Li₆O₂Te [No. 227] / r²SCAN / B_0 48 GPa